Calculated properties

Within MACE-MPA-0 (machine-learned potential), ordered Y3Hf0.5Ti0.5O [P4/mmm, tetragonal] (1 + 1 superlattice) is found to have a G_H of 37.70 GPa, a VRH-averaged elastic modulus E of 97.42 GPa, a ν_H of 0.292, a longitudinal sound velocity v_l (polycrystalline) of 4.685 km s⁻¹, a v_t (polycrystal) of 2.539 km s⁻¹ and a Debye temperature from elastic constants of 298.9 K.